Crystal, System, Method, Remark, Result
gaseous CdI2, name: cadmium diiodide, B2GP-PLYP-D3(BJ)//ωB97X-D3(BJ), "not checked against measurements; probably a little low, as the bonds to iodine come out too short", vertical electron affinity 0.68 eV; first VDE of the corresponding monoanion 2.42 eV
clean (-111) surface of monoclinic HfO2, "ordered monolayer of the phosphonic acid C4H11O3P (R-PO(OH)2 → RPO3H* + H*, R = butyl, H* on a surface anion), 4.58 molecules per nm², 2 per cell", optB88-vdW on rev-vdW-DF2 geometries, "this kind of calculation missed its lab check; such changes were mostly too negative; a proton has passed between the heads, so the equation gives their average form", "surface-dipole contribution to the work function change on coating (vacuum-level step, no band bending) -1.43 eV"
homogeneous gas reaction SiHF3 + H → SiF3 + H2 (abstraction by H), -, transition-state theory with Eckart tunneling on PW6B95-D3(BJ)//ωB97X-D3(BJ), -, common logarithm of the high-pressure limiting rate coefficient in cm³ molecule⁻¹ s⁻¹ at 100 °C -13.2; common logarithm of the high-pressure limiting rate coefficient in cm³ molecule⁻¹ s⁻¹ at 200 °C -12.6; common logarithm of the high-pressure limiting rate coefficient in cm³ molecule⁻¹ s⁻¹ at 300 °C -12.2; common logarithm of the high-pressure limiting rate coefficient in cm³ molecule⁻¹ s⁻¹ at 400 °C -11.8
amorphous SiO2 with 4.1 OH/nm², "reaction [C4H12NSi]* + Mo(cht)(CO)3 → [C4H12NSi]Mo(cht)(CO)2* + CO (Mo(cht)(CO)3 = tricarbonyl(cycloheptatriene)molybdenum) at a full inhibitor layer of bis(dimethylamino)dimethylsilane (bound by SiMe2(NMe2)2 + H* → SiC4H12N* + C2H7N; 2.1 per nm²), 1.45 nm² cell", ωB97M-V//r2SCAN+rVV10, not checked against measurements; one patch of a glass that a learned potential made; the reference layer relaxed to a lower form; the slab has a lower form, "ΔE, separated reactants → adsorbed products 0.23 eV; net reaction energy with reactants and products at infinite separation 0.35 eV"
SiCl3F adsorbed on Si-terminated tetragonal WSi2(112), -, RPBE//rev-vdW-DF2, the same calculation in rev-vdW-DF2 missed its lab check, "adsorbate binding energy (negative = attractive) 0.22 eV; energy of formation from HF(g), SiH4(g), HCl(g) and H2(g) -2.99 eV"
reaction 4/3 AlH3(N(CH3)3)(g) + 2 MoOCl3(g) → Mo(s) + MoO2Cl2(g) + 4/3 AlCl3(g) + 4/3 N(CH3)3(g) + 2 H2(g), -, r2SCAN+rVV10//rev-vdW-DF2, "this method missed its lab check, putting depositions too far uphill", "E_elec(products) − E_elec(reactants) -3.50 eV; free energy of reaction, ΔGr, at 200 °C and a partial pressure of 1 bar for each gas -4.63 eV; free energy of reaction, ΔGr, at 300 °C and a partial pressure of 1 bar for each gas -4.85 eV; free energy of reaction, ΔGr, at 400 °C and a partial pressure of 1 bar for each gas -5.06 eV"
gas-phase abstraction Co(tmeda)Cl2 + H → Co(CH3N(CH2)CH2CH2N(CH3)CH3)Cl2 + H2, tmeda: tetramethylethylenediamine, ωB97X-D3(BJ), spin-contaminated, "activation entropy ΔS‡ at 298 K and 1 bar (triplet pathway, relative to isolated reactants) -115.8 J/(mol K); change in zero-point energy on going from the free reactants to the triplet transition state 8.4 kJ/mol"
"O-deficient site (V_O) with 2 H added, close to the a-Al2O3/a-InGa3Zn2O8 interface", 0.3 Å into the amorphous InGa3Zn2O8 from interface 1, TASK, one site in one model; the glass itself may hold the carrier; the passivant doesn't stay bonded at the defect; a nearby site is lower; a lower state of another sort isn't counted; includes a wider rearrangement of the stack; an unsure charge correction; its depth differs with its charge; the same calculation in HSE06 missed its lab check, thermodynamic transition level ε(+4/+2) relative to the valence band maximum of amorphous InGa3Zn2O8 0.99 eV
"Si(111), with one H on each top Si atom", "O atom (bonded to 2 Si of the surface) of reacted N2O (split into N2 (with no bond to the surface) and O (on Si)), coverage 0.87 per nm²", HSE06 ΔSCF on r2SCAN+rVV10 geometries, other products may be lower, oxygen 1s ionisation energy referred to the adsorbate-free surface's vacuum level after calibration against a single measured line 535.72 eV
an isolated pair of neutral O and Tl atoms, "lowest electronic state found, spin-unrestricted", scalar-relativistic r2SCAN, -, net number of unpaired spins at a separation of 0.5 Å 1; net number of unpaired spins at a separation of 0.6 Å 1; net number of unpaired spins at a separation of 0.7 Å 1; net number of unpaired spins at a separation of 0.8 Å 1; net number of unpaired spins at a separation of 0.9 Å 1; net number of unpaired spins at a separation of 1 Å 1
"Ru(0001), with a quarter layer of O in hcp hollows (2×2)", "N atom (bonded to 2 C and Si) of intact adsorbed SiH3(NiPr2), coverage 0.99 per nm²", r2SCAN ΔSCF on r2SCAN+rVV10 geometries, "its lab check passed, but had no case like this; at best metastable, as a reacted form is lower; the hole is probably overscreened in this small cell", "N 1s BE (vs. EF, one-point calibration to experiment) 398.01 eV"
clean (100)-oriented TiN surface, "reaction AlMe3 → C3H8Al* + H* (by C-H scission, with the H going to the surface's N; AlMe3 = trimethylaluminium), 1.16 nm² cell, gas at 10 Pa", transition-state theory on rev-vdW-DF2//r2SCAN+rVV10, this method missed its lab check on sticking probabilities; with estimated vibrations, base-10 logarithm of the unimolecular rate constant from the adsorbed state in s⁻¹ at 250 °C 0.2